First-principles data

Formula; Symmetry; Theory; Density [g/cm³]; Energy above competing phases [meV/atom]; Cohesive energy [eV/atom]
LiGeB; F-43m; DFT-r2SCAN; 4.44; 178; 3.96